First-principles data

Cs2GeCl6 (Fm-3m), Ge vacancy
functional: r²SCAN+rVV10 with HSE06 band edges
no. of unpaired electrons for defect charge +2: 0.00
no. of unpaired electrons for defect charge +1: 1
no. of unpaired electrons for defect charge 0: 0.00
no. of unpaired electrons for defect charge -1: 1
no. of unpaired electrons for defect charge -2: 0.00

orthorhombic AgNbRb2S4 (Fddd), nitrogen substituting for sulfur
functional: r²SCAN+rVV10 with HSE06 band edges
remark: further charges may be stable
no. of unpaired electrons for defect charge 0: 1
no. of unpaired electrons for defect charge -1: 0.00

wurtzite AlN (P63mc), interstitial Fe
functional: r²SCAN with HSE06 band edges
no. of unpaired electrons for defect charge +3: 1
no. of unpaired electrons for defect charge +2: 0.00
no. of unpaired electrons for defect charge +1: 3
no. of unpaired electrons for defect charge 0: 2
no. of unpaired electrons for defect charge -1: 1

monoclinic Ca2O6PtSn (P21/c), tin-on-platinum antisite defect
functional: r²SCAN with HSE06 band edges
remark: Its formation energy is below zero at every Fermi level, so either the crystal takes up this defect in bulk, or a competing phase that would limit it isn't listed
no. of unpaired electrons for defect charge +1: 1
no. of unpaired electrons for defect charge 0: 0.00

wolframite-type GaO4Ta (P2/c), native oxygen interstitial
functional: r²SCAN with HSE06 band edges
no. of unpaired electrons for defect charge +2: 0.00
no. of unpaired electrons for defect charge +1: 1
no. of unpaired electrons for defect charge 0: 0.00
no. of unpaired electrons for defect charge -2: 0.00

orthorhombic BeMgO2 (Pna21), oxygen vacancy, site at 0.11 0.15 0.43, multiplicity 4, Wyckoff letter a
functional: r²SCAN with HSE06 band edges
remark: further charges may be stable
no. of unpaired electrons for defect charge +2: 0.00
no. of unpaired electrons for defect charge +1: 1
no. of unpaired electrons for defect charge 0: 0.00

orthorhombic Cs2O4S, chlorine substituting for oxygen, 4c (0.44, 0.25, 0.59)
functional: r²SCAN with HSE06 band edges
no. of unpaired electrons for defect charge +1: 0.00
no. of unpaired electrons for defect charge 0: 1
no. of unpaired electrons for defect charge -1: 0.00

rhombohedral Cd4Se5Zn (R3m), lithium substituting for zinc
functional: r²SCAN+rVV10 with HSE06 band edges
remark: further charges may be stable
no. of unpaired electrons for defect charge 0: 1
no. of unpaired electrons for defect charge -1: 0.00